First-principles data

formula & space group & system & theory & result \\
\hline
ThTe2 (thorium telluride) & #189 & - & r2SCAN+D4 & G 28 GPa; E-modulus 74 GPa \\
La5Pt2Bi3Sb2 (lanthanum platinum bismuth antimonide) & #164 & - & r2SCAN+D4 & volume 30.7 Å^3/atom \\
FeAl3Sb4 (iron aluminum antimonide) & #115 & - & DFT-r2SCAN & net magnetization 0.00 μB/atom \\
ZrW2N4 (zirconium tungsten nitride) & #60 & - & DFT-r2SCAN & calculated band-gap energy 0.83 eV \\
PrNdF6 (praseodymium neodymium fluoride) & #150 & - & DFT-r2SCAN & incompressibility 122 GPa \\
Lu2SeS2 & #60 & - & r2SCAN+rVV10 & crystal density 6.97 g cm⁻³; E_hull (compound itself excluded from the hull) 61 meV/atom; crystal binding energy relative to isolated atoms 5.80 eV/atom \\
PbHfS3 & R3c & - & DFT-r2SCAN & E_form -1.29 eV/atom \\
KW4N5 (potassium tungsten nitride) & #123 & (001) surface & r2SCAN+rVV10 & work function 1.33 eV \\
Sr8O7 (strontium oxide) & #123 & - & r2SCAN+rVV10 & G 53 GPa; E-modulus 129 GPa \\
Ba6Sb2Te3 & R-3c & - & r2SCAN+rVV10 & G 12 GPa; E-modulus 31 GPa \\
CsGaC9Te2 & #69 & - & DFT (LDA) & crystal density 3.98 g cm⁻³; E_hull (compound itself excluded from the hull) 41 meV/atom; density of states at the Fermi level 0.04 per eV per atom \\
LaVO4 (lanthanum vanadium oxide) & #88 & - & r2SCAN+rVV10 & crystal density 5.27 g cm⁻³; E_hull (compound itself excluded from the hull) -164 meV/atom; crystal binding energy relative to isolated atoms 6.74 eV/atom \\